DFT results

K2PdS2 in Cmc21, (010) surface, 11.5 Å film / DFT (PBEsol) / specific surface energy: 0.53 J m⁻²
vanadium aluminum carbide MAX phase in P6$_3$/mmc, No. 194, Sb on the Al site (Sb$_{\mathrm{Al}}$), 1 in 8 / DFT (PBEsol) / average DOS within approximately ±0.4 eV of the Fermi level: 0.570 states/eV per atom
Ti-Pd-Au compound TiPd$_2$Au$_4$ in C2/m, No. 12, (100) face, 9.0 Å film / mBEEF (remark: doubtful: it includes the strain energy of another functional's geometry) / specific surface energy: 1.30 J m⁻²
primitive-mixed CuAu CZTS, neutral Sn monovacancy (VSn), 32-atom cell / r2SCAN meta-GGA / average displacement of first-nearest-neighbor atoms away from the defect site: -0.072 Å / maximum host-atom displacement: 0.131 Å
yttrium manganese nickel germanide (YMnNiGe$_2$) in I$\bar{4}$m2, No. 119 / DFT (PBEsol) / polycrystalline shear wave velocity: 2.720 km/s / Debye temperature from elastic constants: 357.4 K
ScPtIn2 in Cmcm, (001) surface, 15.1 Å film / PET-MAD-S 1.6 (machine-learned potential) / specific surface energy: 1.18 J m⁻²
Ba-Zn-Ga compound Ba$_5$Zn$_4$Ga in P4/mmm, No. 123, (101) face, 11.7 Å film / HSE06 hybrid DFT / calculated band gap: 0.00 eV
ordered MgSe$_{0.5}$Te$_{0.5}$ in R$\bar{3}$m, No. 166 / PBEsol+D4 / B$_0$: 59 GPa
calcium palladium silver silicide (CaPdAgSi$_2$) in I$\bar{4}$m2, No. 119, (100) face, 4.2 Å film / HSE06 hybrid DFT (remark: doubtful: it includes the strain energy of another functional's geometry) / specific surface energy: 0.99 J m⁻²
Zr2Mo3Si4 in P21/c, (010) surface, 13.4 Å film / r2SCAN+SOC (remark: doubtful: it includes the strain energy of another functional's geometry) / specific surface energy: 2.35 J m⁻²
Ag3NO3Se in R3c, Be substituting for N, 1 in 4 / r2SCAN meta-GGA / cell parameter a: 8.355 Å / c-axis lattice parameter: 12.23 Å / mean nearest-neighbor distance d$_{NN}$ of the dopant site: 2.141 Å / atomic volume change ΔΩ/Ω$_0$: 3.172 %
chromium tin oxide (CrSnO$_4$) in I$\bar{4}$m2, No. 119, (100) face, 7.6 Å film / DFT (PBEsol) / specific surface energy: 0.77 J m⁻²